Calculated properties

DFT (LDA) gives an ultrathin sheet of TaS2 (two layers, turned 180°, S over Ta) a work function of 6.20 eV.
DFT (LDA) predicts that an ultrathin sheet of NbS2 (two layers, turned 180°, S over S) has a work function of 6.33 eV.
DFT-PBE predicts that an ultrathin sheet of FeBr2 (two layers, turned 180°, Br over Br) has a work function of 5.10 eV.
DFT (LDA) gives an ultrathin sheet of TaSTe (two layers, turned 180°, S over Te) (remark: doubtful) a work function of 4.33 eV.
DFT (LDA) predicts that an ultrathin sheet of MoSTe (two layers, parallel, S over Te) (remark: doubtful) has a work function of 3.54 eV.
PBE+D3(BJ) predicts that an ultrathin sheet of HfSeTe has a work function of 4.77 eV.
PBE+D3(BJ) predicts that an ultrathin sheet of HfSTe has a work function of 4.70 eV.
DFT (LDA) predicts that an ultrathin sheet of Zn2AsBr (two layers, turned 180°, Br over Br) (remark: doubtful) has a work function of 4.38 eV.
rev-vdW-DF2 predicts that an ultrathin sheet of CoO2 has a work function of 7.94 eV.
DFT (LDA) gives an ultrathin sheet of GeBiSbS4 (two layers, turned 180°, S over a deeper S) (remark: doubtful) a work function of 6.30 eV.
PBE+D3(BJ) gives a sheet of VAsBr (two layers, turned 180°, As over V) (remark: doubtful) a work function of 4.08 eV.
PBE+D3(BJ) predicts that an ultrathin sheet of ScSbSe2Te (two layers, turned 180°, Te over Se) (remark: doubtful) has a work function of 3.94 eV.